DFT results

formula, space group, case, theory, remark, result
m-O2Zr, -, "Zr self-interstitial, charge +1, spin 1/2, about C1 symmetry, nucleus: Zr with 7 O at 2.05 to 2.28 Å, 5.32 Å from the atom with the most spin", hybrid DFT (HSE06), -, net spin on the atom (in its Voronoi cell) 0.005 electrons; net s spin on the atom (in its PAW sphere) 0.001 electrons; net d spin on the atom (in its PAW sphere) 0.004 electrons
one added water molecule (whole or as two hydroxyls) in amorphous In-Zn oxide (In:Zn = 5:1), -, "at a site beside a void where it rests at charge 0 as two hydroxyls, with O bonded to In at 2.23 Å, In at 2.32 Å, In at 2.50 Å, and O bonded to In at 2.14 Å, In at 2.31 Å, In at 2.41 Å", DFT (r2SCAN), "a learned potential made the glass; not checked against measurements, and a related check on crystals missed; one site in one model", energy as two hydroxyls less that as the whole molecule -0.32 eV
amorphous-state ZrF4, -, "reaction Zr* + 4 F* + HCl(g) → Zr vacancy + ZrF3Cl(g) + HF(g) at a top Zr atom (originally bonded to 6 F), surface area of 1.39 nm² per cell", RPBE//r²SCAN+rVV10, r2SCAN+rVV10 missed its lab check on which materials etch; one site of one small amorphous model, overall reaction energy per atom removed 1.57 eV
β-Si3N4(0001) with respective NH2 and NH surface densities of 6.0 and 6.0 nm⁻², -, "reaction N-SiH2I* + H → N-SiH2* + HI (ligand's removal by a hydrogen atom; following N-H* + SiH2I2 → N-SiH2I* + HI; the grafted Si is bonded to one NH of the surface), in-plane supercell area of 1.50 nm²", HSE06-D3(BJ)//r²SCAN+rVV10 with a ωB97M-V cluster correction, not checked against measurements; the saddle may be that of another motion, "activation barrier (from the adsorbed state) 0.18 eV; transition-state energy (relative to the separated reactants) 0.15 eV; reverse barrier (from the adsorbed products) 0.07 eV; overall barrier (largest rise from any state to a later one, desorption included) 0.45 eV"
gas-phase reaction ZnF2 + NH3 → ZnF(NH2) + HF, -, -, transition-state theory on PBE0-D3(BJ), not checked against measurements; the saddle lies below the separated products; the reactants first form a complex; the barrier from the reactants' complex may be much higher, log10 of the rate per molecule in s⁻¹ under 100 Pa of the co-reactant (200 °C) 3.7; log10 of the rate per molecule in s⁻¹ under 100 Pa of the co-reactant (300 °C) 4.4; log10 of the rate per molecule in s⁻¹ under 100 Pa of the co-reactant (400 °C) 4.7
reaction Ta((CH3)3CN)(N(CH3)2)(NH2)* → Ta((CH3)3CN)(N(CH3)2)(NH)* + H* on N-terminated ε-TaN(10-11), -, -, rev-vdW-DF2, this method missed its lab check, activation barrier from the adsorbed reactant 0.91 eV
non-crystalline In–Ga–Zn oxide with [In]:[Ga]:[Zn] = 1:1:4, -, "O atom (bonded to 3 Zn; 3.75 Å from the defect) at an O vacancy holding one H (charge +1; as H on metal; the missing O was bonded to 1 In, 1 Ga and 2 Zn; nearest metals Ga at 1.9 Å, Zn at 2.0 Å, In at 2.5 Å, Zn at 2.6 Å and Zn at 3.3 Å)", DFT (r2SCAN), "not checked against measurements; a learned potential made the glass; without the cell's charged background, about 0.2 eV higher per unit of positive charge; with the core hole its sign may differ", initial-state O 1s binding-energy shift (relative to its element's mean in the defect-free film) -0.07 eV; initial-state O 1s binding-energy shift (relative to the same atom without the defect) -0.01 eV
polar orthorhombic (Pca21) HfO2 with Al on 12.5% of the cation sites and Nb on 12.5% of the cation sites, -, "stress-free, one quasi-random Hf24Al4Nb4O64 cell, uniform polarization reversal with oxygen crossing the cation planes, through Pbcm", DFT-LDA, not checked against measurements, "switching barrier 136.0 meV per formula unit; energy of the reversed state relative to the start, with the dopants left in place 3.7 meV per formula unit; spontaneous polarization (half the charge switched along c) 77.2 μC/cm²"
bare Cu(111), -, "Cl atom (bonded to 3 Cu of the surface; one of 3 alike) of the adsorbed product of the step MoCl3* → MoCl2* + Cl* (earlier: MoCl5 dissociates at its bond to Cl, then the fragment gives Cl to the face), coverage 1.14 per nm²", RPBE ΔSCF on r²SCAN+rVV10 geometries, "its lab check passed, but had no case like this; the product may have lower forms", "core-level Cl 2p3/2 binding energy (from the Fermi level, calibrated to one measured line) 198.37 eV"
Al-doped rutile TiO2 with 1 Al replacing Ti and 1 interstitial H per 8 formula units, -, "most stable configuration found, (110)-oriented film pseudomorphic on MoO2, P1 symmetry", r²SCAN+rVV10, not checked against measurements, strain energy relative to the stress-free cell 165.0 meV per formula unit; mean in-plane stress (positive if tensile) -6.6 GPa; strain imposed on the film's plane through the basal lattice constant (positive if tensile) 5.88 %; strain imposed on the film's plane through lattice constant c (positive if tensile) -5.50 %
Ag2MgZn, "Fm-3m, cubic", -, r²SCAN+SOC + Boltzmann transport, the same calculation in r2SCAN missed its lab check, phonon-limited resistivity at 295 K 4.81 μΩ cm; phonon-limited resistivity at 373 K 6.13 μΩ cm; phonon-limited resistivity at 673 K 11.2 μΩ cm
CO2* → CO* + O* on Mo(110) precovered with 5.3 C/nm², -, in-plane cell area 1.12 nm², RPBE//rev-vdW-DF2, the surface itself rearranges; the layer has a lower arrangement that the search missed, activation barrier from the adsorbed reactant 0.56 eV
"bare CoSi2(111), ending in a Si-Co-Si trilayer", -, "surface Si atom (bonded to 3 Co and 2 Si, and to O of the adsorbate; level with the adsorbate-free surface's top heavy atom) beside reacted acetic acid (split into C2H3O (on Co and Si) and OH (on Si)), coverage 0.91 per nm²", r²SCAN+rVV10, other products may be lower, shortest bond length Si-Co 2.26 Å; longest bond length Si-Co 2.32 Å; shortest bond length Si-Si 2.57 Å; longest bond length Si-Si 2.59 Å; bond length Si-O (to the adsorbate) 1.66 Å
Ge(100)-(2×1):H with one H per dimer atom, -, "etch step (*Ge)2(*GeH)GeH + HF(g) + HF(g) → (*Ge)2(*GeH)GeF + HF(g) + H2(g) (HF replacing H, with a second HF as the proton's relay), simulation cell of 1.28 nm²", r²SCAN+rVV10, -, "change in the cell's outward dipole (at the transition state, from the surface before the step) -0.14 e Å; Hirshfeld charge of the reacting Ge atom (at the transition state) 0.18 e; change in the cell's outward dipole (after the step, with any gaseous product gone, from the surface before the step) -0.22 e Å"
gaseous Te(NMe2)2, -, name: bis(dimethylamido)tellurium, ωB97M-V without VV10//ωB97X-D3(BJ), -, dipole moment 1.29 D
zinc-blende AlAs, F-43m, "N on As's site, with the pure elements as reservoirs", rev-vdW-DF2 with HSE06 band edges, not checked against measurements, formation energy with Fermi level in mid gap -0.24 eV; most stable charge with Fermi level in mid gap 0.00 e